{"compound": "As1 Ba1 Ru1", "space_group": "P4/nmm", "method": "HSE06+D3(BJ)", "elastic constant C33 [GPa]": 26.75, "elastic constant C44 [GPa]": 7.32, "ν_H": 0.236, "polycrystalline longitudinal sound velocity [km/s]": 3.200, "S-wave velocity of the polycrystalline material [km/s]": 1.880, "elastic-constant Debye temperature T_D [K]": 208.2}
{"compound": "Nb2 Ti3 V4", "space_group": "P-3m1", "method": "DFT-PBEsol", "elastic constant C33 [GPa]": 217.0, "elastic constant C44 [GPa]": 39.70, "ν_H": 0.364, "polycrystalline longitudinal sound velocity [km/s]": 5.784, "S-wave velocity of the polycrystalline material [km/s]": 2.676, "elastic-constant Debye temperature T_D [K]": 362.7}